Simulation summary

formula	symmetry	system	method	remark	result	expt.
NaCu3ZrTeSeS2	Cm	-	WC	-	calculated band gap 1.24 eV	-
hexagonal Nb4NiInC2(11-20) surface	P-6m2, hexagonal	thickness t = 6.2 Å	HISS	-	work function 3.52 eV	-
orthorhombic MoCr(010) surface	Cmmm, orthorhombic	thickness t = 8.5 Å	optB86b-vdW	-	density of states within about 0.2 eV of the Fermi level 1.089 states/eV per atom	-
TaNbCo4	Cmc21	-	PBEsol	-	density of states within about 0.4 eV of the Fermi level 1.449 states/eV per atom; spin polarisation near the Fermi level -3.18 %; largest spin moment on one atom 0.195 μB; energy of mixing from TaCo2 and NbCo2 in the P63/mmc structure 0.384 meV/atom	-
SnS	P212121	(001) surface, 8.3 Å film	HISS	-	calculated smallest direct gap 2.304 eV	bulk SnS (orthorhombic, Pnma): smallest direct gap 1.3 eV (approximate)
ZrS2Br2	-	point defect Cl_Br in a sheet, 3.57% Cl substitution	HSE06	doubtful: the result may have an error that comes from the set-up or the analysis	electron affinity 4.31 eV	-
tetragonal FeCoPdNi	P4mm, tetragonal	-	PBEsol	-	lattice constant a 2.558 Å; lattice constant c 7.218 Å	-
monoclinic Pt2S3Se	Cm, monoclinic	-	HSE06+D3	-	mean spacing of the layers 5.181 Å	-
monoclinic ScIn3Ga2Al4N10	C2, monoclinic	-	HSE06	-	energy of mixing from In2GaAl2N5 and Sc2GaAl2N5 in the I-4m2 structure -3.891 meV/atom	-
rhombohedral TlFeF6	R-3, rhombohedral	point defect F_i^0, 32-atom supercell	GW (G₀W₀@HSE06)	-	calculated gap between filled and empty levels 3.997 eV	-
YMnSiN	-	slab cut parallel to the (100) plane, ca. 7 Å thick, in the ordered crystal's own setting, outermost Mn sites occupied by Co	PBEsol+DMFT	-	largest lasting moment of a d shell in the paramagnet 1.559 μB; largest instantaneous moment of a d shell 2.377 μB	-
Ta2Se	P4/nmm	Ga substituting for Ta (14-fold site), 1 in 16	rVV10	-	density of states within about 0.4 eV of the Fermi level 0.600 states/eV per atom	-